Calculated properties

a free-standing (100) film of 10 cation layers cut from brookite (Pbca) TiO2 (indexed on a 9.2 × 5.4 × 5.1 Å cell, bare) was studied in LDA on r2SCAN+rVV10 geometries (remark: not checked against measurements; these methods wrongly put other TiO2 phases below rutile), where its energy relative to the bulk rutile (P42/mnm) phase equals 178.6 meV per cation and its energy of the crystal that it was cut from relative to the bulk rutile (P42/mnm) phase equals -31.7 meV per cation.